Calculated properties

PBE+D4 run on Cd2SSe in P3m1, +2.25% biaxial strain in the (0001) plane, other dimensions held finished: energy relative to the unstrained cell = 9.831 meV/atom, mean in-plane stress, positive in tension = 2.479 GPa